r²SCAN run on Sr₃In₂Sn₂ (space group Immm) finished: interband part of Im ε(ω) at a photon energy of 3 eV = 12, interband part of Im ε(ω) at a photon energy of 5 eV = 5.1